Computed values

Ba2AgAsO6 (space group I4/m) by r2SCAN -> theoretical density 6.72 g/cm³, decomposition energy (negative if stable) 226 meV atom⁻¹, atomisation energy per atom 4.48 eV per atom
fluorite-type FeF2 by r²SCAN+U -> theoretical density 4.79 g/cm³, decomposition energy (negative if stable) 74 meV atom⁻¹; vs expt.: FeF2 (rutile, P42/mnm): density = 4.28 g/cm³